Calculated properties

ZrTa2Fe3 [P4/mmm, #123]; LDA; calculated band gap E_g 0.00 eV
AlNbO4 [P21212, #18], (100)-plane biaxial strain: -0.5%; optPBE-vdW; volume per atom 10.4 A^3/atom